First-principles data

| Formula | Case | Functional | Remark | Result |
|---|---|---|---|---|
| Cu(111) (clean surface) | HfCl4 adsorbed on a full inhibitor layer of 1-hexene (bound by BuCHCH2 → C6H11* + ½ H2; 2.7 per nm²), less one molecule per cell,, lateral cell area: 1.48 nm² | r2SCAN+rVV10 | not checked against measurements; the inhibitors move aside, over an unknown barrier | adsorption energy for molecular (undissociated) adsorption, negative if favorable -1.59 eV |
| Ru(0001) (clean surface) | reaction HfCl4 → HfCl4* (between the inhibitors) at a full inhibitor layer of (dimethylamino)dimethyl(octyl)silane (bound by SiMe2(nOct)(NMe2) → SiC12H28N* + ½ H2; 1.9 per nm²), lateral cell area: 1.57 nm² | r2SCAN+rVV10 | not checked against measurements; the inhibitors move aside, over an unknown barrier; the top may be a constrained point on the way into the layer | saddle-point energy relative to the isolated reactants -0.53 eV; activation energy from the adsorbed state 0.05 eV |
| Si0.5Ge0.5(100) whose mixed Si-Ge dimers bear OH on Si and H on Ge, on alternating sides of the row | HfCl4 adsorbed on a full inhibitor layer of (dimethylamino)trimethylsilane (bound by SiMe3(NMe2) + H* → SiC3H9* + C2H7N; 3.3 per nm²), less one molecule per cell,, lateral cell area: 1.22 nm² | r2SCAN+rVV10 | not checked against measurements; one random arrangement of the alloy | adsorption energy for molecular (undissociated) adsorption, negative if favorable -1.10 eV |
| amorphous HfO2 with 6.7 OH per 100 Å² of surface | bis(ethylcyclopentadienyl)ruthenium adsorbed on a full inhibitor layer of bis(dimethylamino)dimethylsilane (bound by SiMe2(NMe2)2 + H* → SiC4H12N* + C2H7N; 1.7 per nm²), less one molecule per cell,, lateral cell area: 1.19 nm² | rev-vdW-DF2//r2SCAN+rVV10 | not checked against measurements; one patch of a glass that a learned potential made | adsorption energy for molecular (undissociated) adsorption, negative if favorable -1.17 eV |
| bare TiN(100) | full inhibitor layer of benzoic acid (bound by PhCOOH → C7H5O2* + ½ H2), 1.78 nm² cell, 5.6 molecules per nm² | r2SCAN+rVV10 | its electronic state is in doubt | largest opening diameter after removal of the most weakly bound molecule 0.8 angstrom; fraction of the surface shadowed by the molecules' van der Waals spheres 0.98; maximum gap diameter, d_max 0.6 angstrom; average layer height above the surface, taken at the molecules' uppermost atoms 7.9 angstrom |
| amorphous SiO2 with 4.1 OH per 100 Å² of surface | reaction O-H* + MoO2Cl2 → O-MoO2Cl* + HCl at a full inhibitor layer of (dimethylamino)dimethyl(3,3,3-trifluoropropyl)silane (bound by SiMe2(C2H4CF3)(NMe2) + H* → SiC5H10F3* + C2H7N; 2.1 per nm²), less one molecule per cell,, lateral cell area: 1.45 nm² | rev-vdW-DF2//r2SCAN+rVV10 | not checked against measurements; one patch of a glass that a learned potential made; the slab has a lower form | saddle-point energy relative to the isolated reactants 0.22 eV; activation energy from the adsorbed state 0.84 eV; reaction energy with the products still adsorbed, referenced to the separated reactants 0.01 eV; E(separated products) − E(separated reactants) 0.02 eV |
| amorphous Al2O3 with 7.2 OH per 100 Å² of surface | diethylzinc adsorbed on a full inhibitor layer of (dimethylamino)trimethylsilane (bound by SiMe3(NMe2) + H* → SiC3H9* + C2H7N; 2.7 per nm²), 1.11 nm² periodic slab, gas held at 10 Pa | transition-state theory on rev-vdW-DF2//r2SCAN+rVV10 | not checked against measurements; one patch of a glass that a learned potential made; the slab has a lower form; with estimated vibrations | log₁₀ of the equilibrium fractional surface coverage of the undissociated molecule at 250 °C, reactions excluded -7.8 |
| W(110) (clean surface) | reaction Hf(NMe2)4 → C8H23HfN4* + H* (by C-H scission; Hf(NMe2)4 = tetrakis(dimethylamido)hafnium) at a full inhibitor layer of pinacolborane (bound by HBpin → BC6H12O2* + ½ H2; 2.7 per nm²), less one molecule per cell,, 1.48 nm² periodic slab, gas held at 10 Pa | transition-state theory on rev-vdW-DF2//r2SCAN+rVV10 | not checked against measurements; assumes that the H is carried off; other bonds change too; with estimated vibrations | base-10 logarithm of the per-site net rate in s⁻¹ at 150 °C, assuming no competing reactions -2.2; base-10 logarithm of the per-site net rate in s⁻¹ at 250 °C, assuming no competing reactions -3.1; base-10 logarithm of the per-site net rate in s⁻¹ at 350 °C, assuming no competing reactions -3.6 |
| Si(110), with one H on each top Si atom | reaction Mo(CO)6 → Mo(CO)5* + CO, 1.25 nm² cell, gas at 10 Pa | transition-state theory on HSE06-D3(BJ)//r2SCAN+rVV10 | not checked against measurements | log10(k_des/s⁻¹) of the gaseous product at 250 °C 13.0 |
| amorphous Si3N4 with 4.3 NH2 and 4.3 NH per nm², carrying the product of N-H* + Ru(acac)3 → N-Ru(acac)2* + Hacac | reaction Ru(acac)2* + H2 → RuH(acac)* + Hacac, 2.33 nm² cell | rev-vdW-DF2//r2SCAN+rVV10 | not checked against measurements; its edge-sharing tetrahedra may be unusually reactive; one patch of a glass that a learned potential made; the slab has a lower form | reaction energy with the products still adsorbed, referenced to the separated reactants 0.75 eV; E(separated products) − E(separated reactants) 1.81 eV; desorption energy of the gaseous by-product 1.06 eV |
| hydroxylated m-ZrO2(-111), bridging OH coverage 4.5 nm⁻² | reaction Mo(cht)(CO)3 → Mo(cht)(CO)2* + CO (Mo(cht)(CO)3 = tricarbonyl(cycloheptatriene)molybdenum), lateral cell area: 1.33 nm² | r2SCAN+rVV10 | this method missed its lab check on barriers; the saddle may be that of another motion | saddle-point energy relative to the isolated reactants 0.83 eV |
| bare Mo(110) | reaction Mo(MeCp)(CO)2(NO) → O* + C8H7MoNO2* (Mo(MeCp)(CO)2(NO) = dicarbonyl(methylcyclopentadienyl)(nitrosyl)molybdenum) at a full inhibitor layer of aniline (bound by aniline → C6H6N* + ½ H2; 2.6 per nm²), less one molecule per cell,, 1.54 nm² cell, gas at 10 Pa | transition-state theory on rev-vdW-DF2//r2SCAN+rVV10 | not checked against measurements; with estimated vibrations | Arrhenius activation energy referenced to the adsorbed state at 250 °C 0.08 eV; log10 k_fwd (k_fwd in s⁻¹, adsorbed reactant) at 250 °C 12.3; log10 of the back-reaction rate constant in s⁻¹ at 250 °C -19.4; log10 of the reactive sticking coefficient at 250 °C 0.0 |
| Co(0001) (clean surface) | reaction Ru(acac)3 → Ru(acac)2* + acac* (Ru(acac)3 = tris(acetylacetonato)ruthenium), lateral cell area: 1.47 nm² | RPBE//r2SCAN+rVV10 | r2SCAN+rVV10 missed its lab check on barriers; from a constrained structure, not a true saddle | saddle-point energy relative to the isolated reactants 2.46 eV |
| amorphous MoO3 with 4.1 OH per nm² (a model of molybdenum's native oxide) | reaction O-[C6H11]* + Ru(EtCp)2 → O-Ru(EtCp)* + [C6H11]EtCp (Ru(EtCp)2 = bis(ethylcyclopentadienyl)ruthenium) at a full inhibitor layer of 3-hexyne (bound by hexyne + H* → C6H11*; 2.7 per nm²), less one molecule per cell,, 1.46 nm² cell, gas at 10 Pa | transition-state theory on HSE06-D3(BJ)//r2SCAN+rVV10 | not checked against measurements; one patch of a glass that a learned potential made; with estimated vibrations | log10 k_fwd (k_fwd in s⁻¹, adsorbed reactant) at 250 °C -28.5 |